First-principles data

| crystal | space group | system | method | Si–Se interatomic distance (4 closest Se neighbours) [Å] | k_stretch(Si–Se) for the 4 nearest Se atoms [eV/Å²] |
|---|---|---|---|---|---|
| zinc-blende ZnSe | F-43m | Si on Zn's site, charge +2 | r²SCAN | 2.32 | 6.7 |